Computed values

DFT (PBE) gives a sheet of SnHgSe<sub>2</sub> a formation enthalpy of -0.2 eV atom⁻¹.
DFT (PBEsol) gives tetragonal CdCuCl<sub>4</sub> (space group I-4) a formation enthalpy of -0.8 eV atom⁻¹.
PET-OMat-S (machine-learned potential) gives cubic CuI (space group Fm-3m) (remark: doubtful: it includes the strain energy of another functional's geometry) a formation enthalpy of 0.0 eV atom⁻¹. When CuI (marshite, F-43m) is measured, the formation enthalpy is -67.8 kJ/mol (298 K).
DFT (r2SCAN) gives rhombohedral Ca<sub>2</sub>Hg<sub>3</sub>Sn (space group R-3m) (remark: doubtful: it includes the strain energy of another functional's geometry) a formation enthalpy of -0.4 eV atom⁻¹.
rVV10 gives monoclinic SiP (space group C2/m) a formation enthalpy of -0.1 eV atom⁻¹. Experimentally, SiP (Cmc21) has a formation enthalpy of -62 kJ/mol, or -0.321 eV/atom (298 K, relative to white phosphorus).
SevenNet-l3i5 (machine-learned potential) gives monoclinic ordered Ta<sub>0.25</sub>Nb<sub>0.75</sub>S<sub>2</sub> (space group P2/m) (remark: doubtful: it includes the strain energy of another functional's geometry) a formation enthalpy of -1.0 eV atom⁻¹.
DFT (PBEsol) gives rhombohedral YSc<sub>2</sub>Al<sub>2</sub>N<sub>5</sub> (space group R-3m) a formation enthalpy of -1.6 eV atom⁻¹.
PET-OMat-S (machine-learned potential) gives trigonal NbBGe<sub>2</sub> (space group P3m1) a formation enthalpy of 0.3 eV atom⁻¹.
DFT (PBE) predicts that rhombohedral In<sub>2</sub>AlGaSb<sub>4</sub> (space group R3m) has a formation enthalpy of -0.1 eV atom⁻¹.
SevenNet-l3i5+D3(BJ) (machine-learned potential) gives rhombohedral ScGa<sub>2</sub>AlO<sub>6</sub> (space group R3) a formation enthalpy of -2.6 eV atom⁻¹.
DFT (PBE) predicts that orthorhombic Er<sub>2</sub>Mn<sub>3</sub>B<sub>6</sub> (space group Cmmm) has a formation enthalpy of -0.5 eV atom⁻¹.
PBE+U gives O3-type Na<sub>3</sub>BiNi<sub>2</sub>O<sub>6</sub> a formation enthalpy of -1.6 eV atom⁻¹.